DFT results

We ran r²SCAN+rVV10 on Cs2ZnSnTe4 (cesium zinc tin telluride) (I-42m) and found that its D_calc is 5.28 g cm⁻³, its E_compound − E_competing phases is -5 meV per atom and its energy of cohesion is 2.87 eV/atom.
When the Mo-Zn compound MoZn7 (Fm-3m) is calculated with r²SCAN, the D_calc is 8.04 g cm⁻³, the energy of cohesion is 2.01 eV/atom and the DOS at the Fermi level is 0.274 per eV per atom.
We ran r²SCAN on TaNbO5 (Pnma) and found that its D_calc is 4.70 g cm⁻³, its E_compound − E_competing phases is 89 meV per atom and its energy of cohesion is 6.99 eV/atom.
We ran r²SCAN+rVV10 on Sb4Te2Se (R-3m) and found that its D_calc is 6.28 g cm⁻³, its E_compound − E_competing phases is 4 meV per atom, its energy of cohesion is 2.83 eV/atom and its DOS at the Fermi level is 0.04 per eV per atom.
When the Zr-Ni-Pd compound ZrNi4Pd (F-43m) is calculated with r²SCAN, the D_calc is 9.40 g cm⁻³, the E_compound − E_competing phases is -33 meV per atom, the energy of cohesion is 5.16 eV/atom and the DOS at the Fermi level is 0.79 per eV per atom.
When Cd3V2O8 (cadmium vanadium oxide) (Cmce) is calculated with r²SCAN, the D_calc is 5.43 g cm⁻³, the E_compound − E_competing phases is 1 meV per atom and the energy of cohesion is 4.75 eV/atom.
We ran r²SCAN+rVV10 on Si2Te3 (P-31m) and found that its D_calc is 5.15 g cm⁻³, its E_compound − E_competing phases is 97 meV per atom, its energy of cohesion is 3.43 eV/atom and its DOS at the Fermi level is 0.41 per eV per atom. Experimentally, Si2Te3 (hexagonal, P-31c) has a density of 4.5 g/cm³.
We ran r²SCAN+rVV10 on BaNd2S4 (barium neodymium sulfide) (Pnma) and found that its D_calc is 4.91 g cm⁻³ and its E_compound − E_competing phases is -25 meV per atom. As measured, it has a density of 4.83 g/cm³ (CaFe2O4 type, X-ray density).
When Hf2Sb3Te (Pnnm) is calculated with r²SCAN, the D_calc is 9.49 g cm⁻³, the E_compound − E_competing phases is 116 meV per atom, the energy of cohesion is 4.26 eV/atom and the DOS at the Fermi level is 0.28 per eV per atom.
We ran r²SCAN on Li2ZnSnS4 (lithium zinc tin sulfide) (I-4) and found that its D_calc is 3.17 g cm⁻³, its E_compound − E_competing phases is -22 meV per atom and its energy of cohesion is 3.50 eV/atom. Experiment gives Li2ZnSnS4 (phase not stated) a density of 3.173 g/cm³ (calculated from X-ray cell).
We ran r²SCAN+U on BaCu3O4 (barium copper oxide) (Cmmm) and found that its D_calc is 5.44 g cm⁻³ and its E_compound − E_competing phases is 9 meV per atom.
We ran r²SCAN on rhombohedral LaGaO3 and found that its D_calc is 7.23 g cm⁻³, its E_compound − E_competing phases is -15 meV per atom and its energy of cohesion is 6.02 eV/atom. Experimentally, LaGaO3 (perovskite, Pnma) has a density of 7.208 g/cm³ (from unit-cell volume).
We ran r²SCAN on the Hf-Ir compound HfIr3 (Pm-3m) and found that its D_calc is 20.47 g cm⁻³, its E_compound − E_competing phases is -129 meV per atom, its energy of cohesion is 7.78 eV/atom and its DOS at the Fermi level is 0.66 per eV per atom.
We ran r²SCAN on the Zr-Co-Zn compound Zr2Co2Zn (Immm) and found that its D_calc is 7.67 g cm⁻³, its E_compound − E_competing phases is 40 meV per atom, its energy of cohesion is 4.74 eV/atom and its DOS at the Fermi level is 0.58 per eV per atom.
When Pd5PbP (palladium lead phosphide) (P4/mmm) is calculated with r²SCAN, the D_calc is 11.34 g cm⁻³, the E_compound − E_competing phases is -3 meV per atom, the energy of cohesion is 4.26 eV/atom and the DOS at the Fermi level is 0.37 per eV per atom.
We ran HSE06 on Cu2Se3 (Fdd2) and found that its D_calc is 5.50 g cm⁻³ and its E_compound − E_competing phases is 136 meV per atom.
When K2Ti8O17 (potassium titanium oxide) (C2/m) is calculated with r²SCAN+U, the D_calc is 3.41 g cm⁻³ and the E_compound − E_competing phases is 16 meV per atom.
We ran r²SCAN+rVV10 on ordered Ga0.5Al0.5Sb (P-4m2) and found that its D_calc is 4.90 g cm⁻³, its E_compound − E_competing phases is 4 meV per atom and its energy of cohesion is 3.31 eV/atom.
We ran r²SCAN on Mg2IrO4 (magnesium iridium oxide) (C222_1) and found that its D_calc is 6.62 g cm⁻³, its E_compound − E_competing phases is 75 meV per atom and its energy of cohesion is 5.16 eV/atom.
We ran r²SCAN+rVV10 on CdZn4Se4S (I-4) and found that its D_calc is 5.26 g cm⁻³, its E_compound − E_competing phases is 12 meV per atom and its energy of cohesion is 3.02 eV/atom.
We ran r²SCAN on the Zr-Mn-Cu compound Zr4MnCu (I422) and found that its D_calc is 6.81 g cm⁻³, its E_compound − E_competing phases is 55 meV per atom, its energy of cohesion is 5.03 eV/atom and its DOS at the Fermi level is 1.13 per eV per atom.
We ran r²SCAN on PbAlO(BO3) (Pnma) and found that its D_calc is 6.32 g cm⁻³, its E_compound − E_competing phases is -29 meV per atom and its energy of cohesion is 5.96 eV/atom.
We ran r²SCAN on AgIrF6 (silver iridium fluoride) (R-3) and found that its D_calc is 5.92 g cm⁻³, its E_compound − E_competing phases is -46 meV per atom and its energy of cohesion is 3.51 eV/atom.
When Zn2SiO5 (Imm2) is calculated with r²SCAN+rVV10, the D_calc is 3.69 g cm⁻³, the E_compound − E_competing phases is 122 meV per atom and the energy of cohesion is 4.69 eV/atom.